Calculated properties

1. zinc-blende CdTe [F-43m], P on Te's site next to a vacancy of Te, charge +1, atom: Cd with 1 P at 2.46 Å and 2 Te at 2.82 Å, 2.5 Å from the defect: HSE06 ΔSCF on r2SCAN geometries (remark: such values missed their lab check, which had only other elements) ΔEB(Cd 3d) relative to the perfect crystal 0.33 eV